DFT results

A neutral Al vacancy defect in TaFe$_{2}$Al (P4/mmm) (32-atom cell, μ$_{i}$ = μ$_{i}$(pure element)) was studied in r2SCAN+rVV10, where its formation energy equals 5.2 eV.

Within DFT (r2SCAN), a neutral Ba vacancy in Li3Ba2NbN4 (C2/c) (60-atom cell, from the pure elements) is found to have a formation energy of 4.8 eV.